At the DFT-r2SCAN level, CaPPt3 (I4mm, tetragonal) shows a resistivity at 300 K of 50 μΩ cm.
At the DFT-PBEsol level, CoIn5Lu (P4/mmm, tetragonal) shows a resistivity at 300 K of 13 μΩ cm.
According to DFT-PBEsol, AgAu2Mg2Y2Zn (P-4m2, tetragonal) (lattice fixed to that of Mg2Sc2Au2AgZn) has a resistivity at 300 K of 23 μΩ cm.
According to DFT-r2SCAN, MoNbV6 (Amm2, orthorhombic) has a resistivity at 300 K of 43 μΩ cm.
According to DFT-r2SCAN, Al3ZnZr2 (R-3m, rhombohedral) has a resistivity at 300 K of 21 μΩ cm.
At the DFT-PBEsol level, Mg2NiCu3 (R-3m) shows a resistivity at 300 K of 7 μΩ cm.
At the DFT-PBEsol level, Al5Cu4Rh (P4/m, tetragonal) shows a resistivity at 300 K of 10 μΩ cm.
At the DFT-r2SCAN level, Pt2RhTa (P4/mmm, tetragonal) shows a resistivity at 300 K of 12 μΩ cm.
According to DFT-r2SCAN, HfMo2N4Nb (P3m1, trigonal) (remark: doubtful) has a resistivity at 300 K of 105 μΩ cm.
At the DFT-r2SCAN level, GaSi2Zr2 (C2/c, monoclinic) shows a resistivity at 300 K of 40 μΩ cm.
At the DFT-PBEsol level, CGe3 (P63mc, hexagonal) shows a resistivity at 300 K of 58 μΩ cm.
According to DFT-PBEsol, C2NbTaW2 (P3m1, trigonal) has a resistivity at 300 K of 11 μΩ cm.
At the DFT-PBEsol level, MoRhP (P-62m) shows a resistivity at 300 K of 74 μΩ cm.
At the DFT-r2SCAN level, BCaPt3 (P4mm, tetragonal) (lattice fixed to that of LaPt3B) shows a resistivity at 300 K of 18 μΩ cm.
At the DFT-PBEsol level, InRh2Y2 (Immm, orthorhombic) shows a resistivity at 300 K of 34 μΩ cm.
According to DFT-r2SCAN, Ir2Nb3V3 (R32, rhombohedral) has a resistivity at 300 K of 24 μΩ cm.
At the DFT-r2SCAN level, Al2Mo5Rh (P-4m2, tetragonal) shows a resistivity at 300 K of 40 μΩ cm.
At the DFT-r2SCAN level, CoCuIn3 (P3m1, trigonal) (+3% biaxial strain parallel to (11-20), zero out-of-plane strain) shows a resistivity at 300 K of 14 μΩ cm.
According to DFT-r2SCAN, MoPtRuW (Pmmm, orthorhombic) (lattice fixed to that of NbMoRuPt) has a resistivity at 300 K of 15 μΩ cm.
According to DFT-r2SCAN, Ag4CaPd2 (I4/mmm, tetragonal) has a resistivity at 300 K of 7 μΩ cm.
At the DFT-PBEsol level, Ni3PdSi4 (Amm2, orthorhombic) (-1% biaxial strain parallel to (100)) shows a resistivity at 300 K of 12 μΩ cm.
According to DFT-PBEsol, BPdTi (P-3m1, trigonal) has a resistivity at 300 K of 8 μΩ cm.
At the DFT-PBEsol level, Hf2RhRu (P4/mmm, tetragonal) shows a resistivity at 300 K of 20 μΩ cm.
According to DFT-PBEsol, MgNbTi (Imm2, orthorhombic) has a resistivity at 300 K of 26 μΩ cm.